[HSE06] Ba3Bi2O6 (I4/mmm): computed smallest valence-to-conduction band separation at the same k-point = 1.67 eV, computed Eg (with SOC) = 1.02 eV, computed spin-orbit-corrected direct band-gap energy = 1.30 eV
[r2SCAN+U] Ti4VO8 (P1): nearest-neighbour bond length d(Ti–O) = 1.80 Å, nearest-neighbour bond length d(V–O) = 2.04 Å
[r2SCAN] ScMoNi6 (Pmm2): Im ε_inter at ħω = 0.5 eV = 75, Im ε_inter at ħω = 0.75 eV = 63, Im ε_inter at ħω = 1 eV = 50, Im ε_inter at ħω = 1.25 eV = 45, Im ε_inter at ħω = 1.5 eV = 40, Im ε_inter at ħω = 2 eV = 31
[r2SCAN] SrPd2Au4 (I4/mmm): stiffness coefficient c11 = 153 GPa, stiffness coefficient c12 = 117 GPa, stiffness coefficient c13 = 77.7 GPa, stiffness coefficient c33 = 192 GPa, stiffness coefficient c44 = 27.9 GPa, stiffness coefficient c66 = 51.8 GPa
[r2SCAN] Zn3As2O6 (P2_1/c): K = 31.4 GPa
[r2SCAN] BaLa3Au4 (Pm): number of electrons in occupied 5d states per Au atom = 9.6, barycentre of the filled part of the Au 5d band referenced to the Fermi energy = -4.91 eV
[r2SCAN] Ca2Ag3InGa4 (P-4m2): unscreened Drude plasma energy = 5.84 eV, unscreened plasma energy (minimum over polarisation directions) = 5.10 eV, lowest plasmon energy = 11.85 eV, plasmonic quality factor −ε1/ε2 at 633 nm = 0.92, fraction of incident sunlight absorbed by an opaque specimen = 31 %, daylight transmittance of a 10 nm film = 37 %
[r2SCAN+rVV10] Rb2ErPuTe4 (P2/m): total magnetic moment without the 4f contribution = 0.00 μB per formula unit
[r2SCAN] LiErO2 (I4_1/amd): E(VB) − E(VB−1) = 0.00 eV
[r2SCAN+U] MgV4O8 (Pm): computed band gap = 0.24 eV
[r2SCAN] tulameenite (FePt2Cu): ΔHf = -0.31 eV/atom
[r2SCAN] Pd2Ag3Au (Cmmm): stiffness coefficient c44 = 61.9 GPa, stiffness coefficient c55 = 58.1 GPa, stiffness coefficient c66 = 46.1 GPa
[r2SCAN+rVV10] Tl2Tb2HfS6 (C2/m): E(VB) − E(VB−1) = 0.66 eV
[r2SCAN] YZrAg (Cmcm): L* (CIELAB colour) = 80, redness (a*) = 1, yellowness (b*) = 2, C*ab = 2
[r2SCAN] BaLa4Al5 (P4/mmm): Fermi-level density of states = 0.42 per eV per atom
[r2SCAN] SrIrF6 (R-3): ΔHf = -2.65 eV/atom
[r2SCAN] Gd2Te4SO14 (P-1): computed band gap = 3.97 eV
[r2SCAN+rVV10] C4H8AgBF4S2 (P-1): mean Ag Bader volume = 21.5 Å³, mean B Bader volume = 1.0 Å³, mean C Bader volume = 9.0 Å³, mean H Bader volume = 5.9 Å³, mean S Bader volume = 20.0 Å³, mean F Bader volume = 15.7 Å³
[r2SCAN] NbMoSi (Pnma): volume per atom = 15.5 A^3/atom
[r2SCAN shifted to the HSE06 gap] Na3LiZnRuO6 (C2): na(589 nm) = 1.49, index of refraction along b at a wavelength of 589 nm = 2.13, refractive index along c* at a wavelength of 589 nm = 2.20
[r2SCAN] Hf5ZrN6 (C2/m): bulk modulus K = 278 GPa
[r2SCAN] Ag5Hg4P8Cl5 (C2/m): ΔHf = -0.38 eV/atom
[r2SCAN] PdPt5Ga2 (Pbam): Im ε_inter at ħω = 0.5 eV = 23, Im ε_inter at ħω = 0.75 eV = 26, Im ε_inter at ħω = 1 eV = 28, Im ε_inter at ħω = 1.25 eV = 25, Im ε_inter at ħω = 1.5 eV = 28, Im ε_inter at ħω = 2 eV = 41
[r2SCAN] Mg3HfZr2N6 (C2/m): stiffness coefficient c11 = 305 GPa, stiffness coefficient c12 = 117 GPa, stiffness coefficient c13 = 133 GPa, stiffness coefficient c22 = 456 GPa, stiffness coefficient c23 = 50.4 GPa, stiffness coefficient c33 = 385 GPa
[r2SCAN+rVV10] K6MnTe4 (P6_3mc): nearest-neighbour bond length d(Mn–Te) = 2.77 Å, nearest-neighbour bond length d(K–Te) = 3.41 Å
[r2SCAN] SrAgAu2Ge (Imm2): ΔHf = -0.46 eV/atom
[r2SCAN] V12AlGe3 (Pmmm): volume per atom = 13.5 A^3/atom
[r2SCAN] ZrTiRh2Sb2 (Pm): mh* (4° from a) = 0.73 m0, mh* (4° from c*) = 0.77 m0, hole effective mass along the b axis = 0.80 m0
[r2SCAN+rVV10] LaBr2Cl (P21/m): E(VB) − E(VB−1) = 0.06 eV
[r2SCAN+rVV10] CsKNa2I4 (P2/m): computed band gap = 4.21 eV
[r2SCAN] Sc6Sn2Si (P-62m): avg. Im ε_inter for λ from 800 to 2500 nm = 19
[r2SCAN] MgMnPtO6 (P-31c): principal component of the electric field gradient at the magnesium site = 0.06 ×10²¹ V/m², (Vxx − Vyy)/Vzz at the Mg site = 0.00, absolute value of eQV_zz/h at the magnesium nucleus = 0.285 MHz, highest-frequency Mg NQR line = 0.086 MHz, principal component of the electric field gradient at the manganese site = 1.18 ×10²¹ V/m², (Vxx − Vyy)/Vzz at the Mn site = 0.00